zinc-blende AlAs (F-43m), Si on Al's site next to Te on As's site, charge 0, atom: Te with 3 Al at 2.63 to 2.64 Å, part of the defect
functional: HSE06 ΔSCF on r2SCAN geometries
remark: such values missed their lab check, which had only other elements; one k-point can split like atoms by about 0.3 eV
core-level Te 3d binding-energy shift (relative to Te on As's site at charge +1): -0.93 eV